1. BF₃ adsorbate on TiN(111) with a mixed O/O-H termination (2:1) that completely fills the next-layer N sites, 1.08 intact molecules per nm²: r2SCAN+rVV10 (remark: an idealized termination) E_def,surf 0.43 eV, adsorbate preparation energy 1.77 eV, interaction energy of the deformed adsorbate and surface -3.69 eV, nonlocal correlation contribution to the adsorption energy (dispersion) -0.25 eV, change in zero-point energy upon adsorption 0.03 eV, highest harmonic ν̃ of the adsorbate 1093 1/cm
2. Si₃H₈ on hydroxylated α-Al₂O₃(0001) with 15.3 bridging OH per nm², 0.73 intact molecules per nm²: r2SCAN+rVV10 E_def,surf 0.01 eV, adsorbate preparation energy 0.06 eV, interaction energy of the deformed adsorbate and surface -0.55 eV, nonlocal correlation contribution to the adsorption energy (dispersion) -0.32 eV
3. B(OMe)3 adsorbed on α-cristobalite SiO2(101) with 4.9 single silanols per nm², 0.61 intact molecules per nm²: r2SCAN+rVV10 E_def,surf 0.38 eV, adsorbate preparation energy 0.04 eV, interaction energy of the deformed adsorbate and surface -1.37 eV, nonlocal correlation contribution to the adsorption energy (dispersion) -0.36 eV
4. SiH₄ on 1 ML F-capped Si(111) (one F atop each top Si), 0.87 intact molecules per nm²: r2SCAN+rVV10 (remark: an idealized termination) E_def,surf 0.01 eV, adsorbate preparation energy 0.00 eV, interaction energy of the deformed adsorbate and surface -0.14 eV, nonlocal correlation contribution to the adsorption energy (dispersion) -0.10 eV, change in zero-point energy upon adsorption 0.03 eV, highest harmonic ν̃ of the adsorbate 2244 1/cm
5. HCHO adsorbed on fluorinated monoclinic HfO2(-111), with 18.3 F per nm², coverage 0.76 per nm², intact: r2SCAN+rVV10 (remark: the surface is metastable, as it has a lower form; a bond of the surface opens) E_def,surf 0.50 eV, adsorbate preparation energy 0.02 eV, interaction energy of the deformed adsorbate and surface -1.54 eV, nonlocal correlation contribution to the adsorption energy (dispersion) -0.21 eV, change in zero-point energy upon adsorption 0.10 eV, highest harmonic ν̃ of the adsorbate 3103 1/cm
6. OH adsorbed on bare β-Si3N4(0001), coverage 0.67 per nm², intact: r2SCAN+rVV10 (remark: the surface is metastable, as it has a lower form) E_def,surf 1.10 eV, adsorbate preparation energy 0.00 eV, interaction energy of the deformed adsorbate and surface -5.57 eV, nonlocal correlation contribution to the adsorption energy (dispersion) -0.09 eV, change in zero-point energy upon adsorption 0.16 eV, highest harmonic ν̃ of the adsorbate 3465 1/cm
7. CF₂ adsorption on Ge(100)-2×1 with a single Cl on each atom of every dimer, 0.78 intact molecules per nm²: r2SCAN+rVV10 (remark: distant slab atoms move, so it may depend on the cell's size; at best metastable, as a reacted form is lower in r2SCAN+rVV10; a bond of the surface opens) E_def,surf 2.43 eV, adsorbate preparation energy 0.18 eV, interaction energy of the deformed adsorbate and surface -3.25 eV, nonlocal correlation contribution to the adsorption energy (dispersion) -0.20 eV, change in zero-point energy upon adsorption 0.08 eV, highest harmonic ν̃ of the adsorbate 1023 1/cm
8. aniline adsorbed on bare α-MoO3(010), coverage 0.77 per nm², intact: r2SCAN+rVV10 (remark: the gap nearly closes, so it's sensitive to the cell and method) E_def,surf 0.07 eV, adsorbate preparation energy 0.07 eV, interaction energy of the deformed adsorbate and surface -0.90 eV, nonlocal correlation contribution to the adsorption energy (dispersion) -0.29 eV
9. atomic H adsorbed on bare Ru(10-10), coverage 1.09 per nm²: r2SCAN+rVV10 E_def,surf 0.02 eV, interaction energy of the deformed adsorbate and surface -3.00 eV, nonlocal correlation contribution to the adsorption energy (dispersion) -0.04 eV, change in zero-point energy upon adsorption 0.15 eV, highest harmonic ν̃ of the adsorbate 1229 1/cm